First-principles data

Q: What does DFT-r2SCAN give for CaAg2Si2 (I4/mmm)?
A: The formation energy per atom is -0.3 eV/atom.

Q: What does DFT-r2SCAN give for monoclinic CoHfSi2Zr (C2/m, monoclinic)?
A: The formation energy per atom is -0.9 eV/atom.

Task: estimate the DFT-r2SCAN result for Fe6ZnGe (P-6m2).
Answer: average Bader volume of Fe 11.6 Å3, average Bader volume of Zn 12.4 Å3 and average Bader volume of Ge 15.3 Å3

Q: What does r2SCAN+rVV10 give for monoclinic PdS4Sn (P2/m, monoclinic)?
A: The hole DOS effective mass is 1.5 m_e, the Nv at 300 K is 4.5e+19 cm^-3 and the VB1–VB2 splitting is 0.37 eV.